grain boundary diffusion of Si along the Σ3(112)[1$\bar{1}$0] symmetric tilt boundary of fcc Rh / DFT (r2SCAN) (remark: this method missed its lab check) / ΔE$_{seg}$ (reference: most stable solute site in bulk Rh, negative = segregation favored): -0.41 eV
Mo diffusion along the Rh(111)/N-terminated TiN(111) coincidence interface, matched at 16:13 surface cells, rotated by 13.9°, TiN strained by -0.4% and -0.4% / RPBE (remark: the same calculation in r2SCAN missed its lab check; an idealized interface) / ΔE$_{seg}$ (reference: most stable solute site in bulk Rh, negative = segregation favored): -0.47 eV
interphase-boundary diffusion of W along coincidence-matched Rh(111)/Ta-terminated WC-prototype TaN(0001), matched at 16:13 surface cells, rotated by 13.9°, TaN strained by 1.5% and 1.5% / DFT (r2SCAN) (remark: this method missed its lab check; an idealized interface; metastable, as the host can rebuild around the defect) / ΔE$_{seg}$ (reference: most stable solute site in bulk Rh, negative = segregation favored): 0.22 eV
Al diffusion along the coincidence interface of Rh(111) with O-terminated α-quartz SiO$_2$(0001), matched at 13:4 surface cells, rotated by 13.9°, SiO2 strained by -1.5% and -1.5% / RPBE (remark: the same calculation in r2SCAN missed its lab check; an idealized interface; metastable, as the host can rebuild around the defect) / ΔE$_{seg}$ (reference: most stable solute site in bulk Rh, negative = segregation favored): -2.56 eV